crystal	system	theory	remark	result
Ge(100)-(2×1), with one Cl on each dimer atom	-	r2SCAN ΔSCF on r2SCAN+rVV10 geometries	a 3p hole stands in for the 3d one	EB(Ge 3d5/2) (interior site ~6 Å deep, E_vac = 0, calibrated to one experimental line) 35.24 eV
Si0.5Ge0.5(100)-(2×1):H with one H per dimer atom	surface Ge atom (bonded to Si and 3 Ge; 1.2 Å below the surface's top heavy atom; one of 3 alike)	r2SCAN ΔSCF on r2SCAN+rVV10 geometries	one random arrangement of the alloy; a 3p hole stands in for the 3d one	Ge 3d5/2 CEBE (vs. vacuum, calibrated to one measured line) 33.63 eV; XPS chemical shift of Ge 3d5/2 from the substrate component 0.00 eV; Ge 3d5/2 initial-state shift vs. the substrate line -0.04 eV; ΔBE_final(Ge 3d5/2) vs. substrate peak 0.04 eV
Ru(0001) with one hcp-bound O atom per four top-layer Ru atoms (2×2 periodicity)	Ge atom (in GeH3; bonded to 3 H, and to 3 Ru of the surface) of reacted GeH4 (split into GeH3 (on Ru) and H (on Ru)), coverage 0.99 per nm²	RPBE ΔSCF on r2SCAN+rVV10 geometries	its lab check passed, but had no case like this; a 3p hole stands in for the 3d one; other products may be lower	EB(Ge 3d5/2) (EF = 0, calibrated to one experimental line) 29.32 eV